Computed values

Compound & Space group & System & Theory & Calculated band-gap energy [eV] & experiment \\
\hline
B3 aluminum arsenide(1 1 0) surface & - & film 4.1 angstroms in thickness & RPBE & 2.03 & bulk AlAs (cubic, F-43m): band gap 2.16 eV (indirect) \\
orthorhombic Ga3P2As(0 1 0) surface & Imm2 & film 17.5 angstroms in thickness & HSE06@PBE & 1.50 & - \\
rhombohedral ZrSiC2(11-20) surface & R3m & film 9.9 angstroms in thickness & HSE06@PBE & 1.50 & - \\
c-silicon(1 1 0) surface & - & H-terminated 17.4 Å slab & DFT (PBE) & 0.87 & bulk Si (adamantine, Fd-3m): band gap 1.12 eV (300 K) \\